crystal	symmetry	system	measured	method	theoretical bandgap energy [eV]
ZnGeN₂	No. 166	biaxially strained by +1.2% in the (0001) plane	unstrained ZnGeN2 (Pna21): band gap = 3.2 eV	HSE06@PBE	1.72
ordered In₀.₅Ga₀.₅P	No. 166	-	In0.5Ga0.5P (alloy, F-43m): band gap = 1.9 eV (298 K, direct, random alloy (disordered Ga/In))	PBE	0.00
B6P	R-3m	-	band gap = 3.4 eV (rhombohedral, 298 K, indirect)	HSE06	3.49
zinc-blende BeSe	-	-	band gap = 4.2 eV	PBE	2.61
SrS	No. 225	at the lattice parameters of CaS	unstrained SrS (face-centred cubic, Fm-3m): band gap = 4.3 eV	PBE0	3.59
hexagonal La₂O₃	-	+0.5% [112̄0] uniaxial strain	unstrained La2O3 (P-3m1): band gap = 6.0 eV (indirect, approximate)	PBE	3.85
InAlPAs	No. 156	biaxially strained by -1.2% in the (0001) plane	-	PBEsol	1.19
ZnTe	F-43m	-1.2% biaxial strain in the (001) plane	unstrained ZnTe (zincblende, F-43m): band gap = 2.3 eV	HSE06	2.27
WSiC₂	No. 115	-	-	AM05	0.00
IrCuAl₂	No. 123	-	-	PBEsol	0.00
rhombohedral NaN₃	-	+1% [0001] uniaxial strain	-	HSE06@PBE	5.25
antifluorite Li2Te	Fm-3m	at 1.5 GPa	-	PBE	2.43
TiTa₂	No. 63	-	-	LDA	0.00
GaAl2Sb3	I-4m2	-	-	RPBE	0.82
BaSr₂Al₃Si₃H₃	No. 146	-	-	PBE0@PBE	1.65
zinc-blende CdTe	-	biaxially strained by +1% in the (001) plane	unstrained CdTe (sphalerite, F-43m): band gap = 1.5 eV (at Γ)	HSE06@PBE	1.35